Simulation summary

LAK on r2SCAN geometries gives an In atom (bonded to 6 O; 3.78 Å from the defect) at an O vacancy with one H 3.2 Å away (charge -1; as H on metal; the missing O was bonded to 4 In; the metals nearest to the vacant site are In at 1.8 Å, In at 1.8 Å, In at 2.4 Å, In at 3.8 Å and In at 3.8 Å) in amorphous In-Ga oxide (In:Ga = 3:1) (remark: such values missed their lab check, which had only other elements; a learned potential made the glass; metals trap two of the electrons, and in HSE06 such forms are almost never as stable as charge +1) a quadrupole coupling C_Q of ¹¹⁵In of 171 MHz.
LAK on r2SCAN geometries gives an In atom (bonded to 7 O at 2.12 to 2.52 Å) in amorphous InGaO_x (In/Ga = 2/1) (undefected host, quenched structure no. 4) (remark: such values missed their lab check, which had only other elements; a learned potential made the glass) a quadrupole coupling C_Q of ¹¹⁵In of 282 MHz.
HSE06 on r2SCAN geometries gives an In atom (bonded to 5 O; to 4 O without the defect; 2.83 Å from the defect) at interstitial H (charge -1; as a hydroxyl; nearest metals In at 2.6 Å, In at 2.8 Å, In at 2.8 Å, In at 2.8 Å and In at 3.2 Å) in amorphous InZnO_x (In/Zn = 2/1) (remark: such values missed their lab check, which had only other elements; a learned potential made the glass; it may ionize in a larger cell; metals trap two of the electrons, and in HSE06 such forms are almost never as stable as charge +1; includes a lasting rearrangement of the glass) a quadrupole coupling C_Q of ¹¹⁵In of -258 MHz.
r2SCAN with semicore states predicts that an In atom (bonded to 6 O at 2.06 to 2.45 Å) in amorphous InZnO_x (In/Zn = 5/1) (undefected host, quenched structure no. 5) (remark: such values missed their lab check, which had only other elements; a learned potential made the glass) has a quadrupole coupling C_Q of ¹¹⁵In of 321 MHz.
HSE06 on r2SCAN geometries predicts that an In atom (bonded to 5 O; to 6 O without the defect; 2.26 Å from the defect) at an O vacancy (charge 0; the missing O was bonded to 4 In; nearest metals In at 1.7 Å, In at 2.1 Å, In at 2.1 Å, In at 2.3 Å and Ga at 3.3 Å) in non-crystalline In–Ga–Zn oxide with [In]:[Ga]:[Zn] = 3:2:1 (remark: such values missed their lab check, which had only other elements; a learned potential made the glass) has a quadrupole coupling C_Q of ¹¹⁵In of -205 MHz.
r²SCAN predicts that an In atom (neighbours O at 2.08, 2.12, 2.13 and 2.25 Å; H at 1.76 Å; nearest metal In at 3.14 Å; 1.76 Å from the defect) at an O vacancy holding one H (charge +1; as H on metal; the missing O was bonded to 2 In and 1 Ga; nearest metals In at 1.8 Å, In at 2.2 Å, Ga at 2.8 Å, In at 3.2 Å and In at 3.6 Å) in non-crystalline In–Ga–Zn oxide with [In]:[Ga]:[Zn] = 10:1:1 (remark: such values missed their lab check, which had only other elements; a learned potential made the glass) has a quadrupole coupling C_Q of ¹¹⁵In of -281 MHz and a field-gradient asymmetry η of 0.64.